Computed values

At the r²SCAN+rVV10 with independent particles and G0W0's gap, at 230 nm level, AlOBr in #59 shows a birefringence at 230 nm (if below the direct band gap) of 0.227 and a refractive index n at 230 nm (below the direct band gap) of 1.93. At the r²SCAN with independent particles and G0W0's gap, at 230 nm level, CaAl<sub>2</sub>O<sub>4</sub> in #173 shows a birefringence at 230 nm (if below the direct band gap) of 0.009 and a refractive index n at 230 nm (below the direct band gap) of 1.67. At the r²SCAN with independent particles and G0W0's gap, at 230 nm level, Ba2ZrSnO6 in Fm-3m shows a birefringence at 230 nm (if below the direct band gap) of 0.000 and a refractive index n at 230 nm (below the direct band gap) of 2.22.